Computed values

Compound; Symmetry; System; experimental value; Method; Remark; Result
hexagonal Al3AuIr2Zr3(10-10); P-62m, hexagonal; 12.6 Å thin film; -; DFT-PBEsol; -; density of states N(E) averaged over approximately EF ± 0.2 eV 0.579 states/eV per atom
tetragonal Al3CoRhIr(110); P4mm, tetragonal; 8.3 Å thin film; -; r2SCAN+rVV10; -; net spin moment 0.11 μ_B/atom
trigonal Cu2YbLiP2; P-3m1, trigonal; neutral ytterbium vacancy, periodic cell with 24 atoms; -; DFT-PBEsol; -; density of states N(E) averaged over approximately EF ± 0.4 eV 1.334 states/eV per atom
Ti4Ir2Co; R-3m; (0001) surface, 13.8 Å film; -; r2SCAN+rVV10; -; "density of states N(E) averaged over approximately EF ± 0.2 eV 0.592 states/eV per atom; spin polarization around the Fermi energy 36.32 %; largest local magnetic moment (spin contribution) 1.493 Bohr magnetons"
hexagonal Ni6MgAs4; P-6m2, hexagonal; -; -; r2SCAN-L; -; density of states N(E) averaged over approximately EF ± 0.4 eV 0.569 states/eV per atom
Nb4CrSi3; I4/mcm; (101) surface, 4.4 Å film; -; DFT-HSE06; -; density of states N(E) averaged over approximately EF ± 0.2 eV 0.430 states/eV per atom
triclinic VTiCrSe4; P1, triclinic; neutral vanadium-on-titanium antisite, supercell size: 35 atoms, reference: pure elements; -; SevenNet-0 (machine-learned potential); -; formation energy E_f 1.25 eV
Cu4Zr2Te5S; Cm; -; -; DFT-r2SCAN; -; ΔHf -0.69 eV atom⁻¹
orthorhombic RuUSi; Pnma, orthorhombic; lutetium dopant on a uranium site, sublattice concentration 1/8; -; DFT (LDA); doubtful: it includes the strain energy of another functional's geometry; substitution energy -0.68 eV
tetragonal BeMgSe2; I-42d, tetragonal; -; -; DFT-r2SCAN; -; hole conductivity effective mass (directional harmonic mean) 0.573 m0
HfTi4N4; I4/m; -; -; DFT-PBEsol; -; density of states N(E) averaged over approximately EF ± 0.4 eV 0.447 states/eV per atom
Mg3Zn3Se4O2; R32; -; -; DFT-PBEsol; -; largest normal-mode wavenumber at the simulation cell's Brillouin-zone center 466.7 cm-1
In2Y3La; -; slab model of the (110) surface, ~9 Å thick ({10-10} of the parent hexagonal lattice), outermost In replaced by Pb; -; DFT-PBEsol; -; work function 3.49 eV
Ti3Ni4; R-3; -; -; AM05; -; density of states N(E) averaged over approximately EF ± 0.4 eV 0.881 states/eV per atom
monoclinic Al2CaO4; P21/m, monoclinic; sodium dopant on an aluminum site (site 1 of 2), sublattice concentration 1/8; -; MACE-MPA-0 (machine-learned potential); -; substitution energy 7.31 eV
cubic PtBa2LiO6; Fm-3m, cubic; -; -; optB88-vdW; -; density of states N(E) averaged over approximately EF ± 0.4 eV 0.724 states/eV per atom
double perovskite ReFeSr2O6(100); I4/m, tetragonal; 11.0 Å thin film; -; DFT-r2SCAN; doubtful; largest local magnetic moment (spin contribution) 3.665 Bohr magnetons
trigonal In6AsP5; P31m, trigonal; -; -; DFT-r2SCAN; -; atomic volume 26.2 A^3/atom
monoclinic SnGe2C2Si7; Cm, monoclinic; -; -; DFT-PBEsol; -; atomic volume 17.4 A^3/atom
monoclinic SnThRb2S4; P2/m, monoclinic; -; -; DFT-HSE06; -; "lattice parameter a 7.397 Å; lattice parameter b 4.238 Å; length of lattice vector c 7.963 Å"
Sr4Zn; I4/m; -; -; WC; -; density of states N(E) averaged over approximately EF ± 0.2 eV 0.981 states/eV per atom
Ga-III; I4/mmm; (110) surface, 18.0 Å film; Ga (Cmce): work function = 4 eV; r2SCAN+rVV10; -; work function 4.47 eV
monoclinic AlV2TaNb2; C2/m, monoclinic; -; -; RPA@r2SCAN; -; ΔHf -0.07 eV atom⁻¹
monoclinic W3Ta2Si10; C2/m, monoclinic; -; -; DFT-PBEsol; -; density of states N(E) averaged over approximately EF ± 0.4 eV 0.233 states/eV per atom